Simulation summary

Q: What does DFT (r2SCAN) give for La2SeSCl2 in Pmn21?
A: The mean interatomic distance between sulfur and its 5 nearest neighbouring atoms is 3.129 Å.